First-principles data

rev-vdW-DF2 predicts that the reaction Ir(EtCp)(cod)* → Ir(cod)* + (EtCp)* on Ir(111) precovered with 5.6 CO per nm² (1.61 nm² cell, cod: 1,5-cyclooctadiene) (remark: the barrier may be too high, as the path starts above the reactants' lowest state; DFT didn't follow the whole path) has a Ir-C distance in the transition state (breaking bond) of 2.39 Å, a magnitude of the transition state's imaginary frequency (rigid slab) of 93 cm-1, a net Bader charge on the adsorbate in the transition state of 0.51 e and a zero-point correction to the forward barrier of -0.07 eV.